Calculated properties

formula & case & theory & remark & out-of-plane electric field in the film (negative when opposite to the polarization) [MV/cm] \\
\hline
(0001)-oriented wurtzite Al$_{0.67}$Sc$_{0.33}$N between shorted (110)-oriented molybdenum electrodes & 8 cation planes thick, ordered alloy with zigzag chains of the rarer cation, at +1% biaxial strain, bcc Mo strained to fit the film, abrupt single-domain model & RPBE on r2SCAN+rVV10 geometries & not checked against measurements & 1.8 \\